DFT results

Cs2SnI3Cl3 (Fmm2) by B3LYP (remark: doubtful: it includes the strain energy of another functional's geometry) => ΔE_mix vs. Fm-3m Cs2SnI6 and Fm-3m Cs2SnCl6 18.52 meV/atom